First-principles data

We ran HSE06 on r2SCAN geometries on an In atom (bonded to 5 O; to 6 O without the defect; 3.03 Å from the defect) at an O vacancy (charge +2; the missing O was bonded to 3 In and 1 Ga; nearest metals In at 2.4 Å, In at 2.6 Å, Ga at 2.7 Å, In at 3.0 Å and Zn at 3.6 Å) in amorphous InGaZnO4 of low density (4.75 g/cm³) (remark: such values missed their lab check, which had only other elements; a learned potential made the glass; the structure isn't a minimum in HSE06; includes a lasting rearrangement of the glass) and found that its C_Q(¹¹⁵In) is 395 MHz.